We ran r2SCAN meta-GGA on La₃Ag₄In₄ (space group Immm, orthorhombic) and found that its electrons per atom (filled shells, La 5d) is 2.2, its band centre from the Fermi level (filled shells, La 5d) is -1.89 eV, its electrons per atom (filled shells, La 4f) is 0.1, its band centre from the Fermi level (filled shells, La 4f) is -1.49 eV, its electrons per atom (filled shells, Ag 4d) is 9.7 and its band centre from the Fermi level (filled shells, Ag 4d) is -5.21 eV.
When Sc8Mg (space group Fmmm) is calculated with r2SCAN meta-GGA, the electrons per atom (filled shells, Sc 3d) is 1.9 and the band centre from the Fermi level (filled shells, Sc 3d) is -0.88 eV.
We ran r2SCAN meta-GGA on MoInSn (space group Fddd, orthorhombic) and found that its electrons per atom (filled shells, Sn 5s) is 1.3, its band centre from the Fermi level (filled shells, Sn 5s) is -7.63 eV, its electrons per atom (filled shells, Sn 5p) is 2.5 and its band centre from the Fermi level (filled shells, Sn 5p) is -3.28 eV.
When Zr₈C₃ON₃ (space group R-3m, rhombohedral) is calculated with r2SCAN meta-GGA, the electrons per atom (filled shells, N 2p) is 4.2 and the band centre from the Fermi level (filled shells, N 2p) is -4.89 eV.